Computed values

When a surface Rh atom (bonded to 9 Rh, and to Si of the adsorbate; 0.1 Å above the adsorbate-free surface's top heavy atom) beside the adsorbed product of the step SiCl4 → SiCl3* + Cl* on bare Rh(111) (coverage 1.01 per nm²) is calculated with r2SCAN+rVV10 (remark: the product may have lower forms), the lower end of the Rh–Rh bond-length range is 2.65 Å, the longest Rh-Rh bond distance is 2.72 Å and the r(Rh_surf–Si_ads) is 2.22 Å.